Task: estimate the r2SCAN meta-GGA result for ZnF2 (zinc fluoride) [No. 122].
Answer: calculated smallest direct gap 4.89 eV
Experiment gives ZnF2 (P42/mnm) a band gap of 7.0 eV.

Q: What does VASP (PBEsol) give for hexagonal 4H-SiC grown at T = 1600 °C (anion share 0.7) and doped to 10^20.7 cm⁻³ with aluminum and to 10^19 cm⁻³ with nitrogen?
A: The log₁₀(p/cm⁻³) is 20.69, the E_A − E_V is 0.160 eV, the decimal logarithm of the compensation charge density in cm⁻³ is 18.28 and the dopant chemical potential relative to saturation is 0.509 eV.

Q: What does DFT (PBE) give for Ni3Be [No. 221] (without spin polarization)?
A: The D_calc is 7.62 g/cm^3, the cohesive energy is 4.65 eV atom⁻¹ and the total density of states (TDOS) at E_F is 1.66 per eV per atom.

Task: estimate the r²SCAN+U result for Sr2NiCoO6 [No. 164].
Answer: maximum atomic magnetic moment μ_max 0.99 μ_B, magnetic polarization J 0.00 T and min(E_non-FM) − E_FM -1 meV per magnetic atom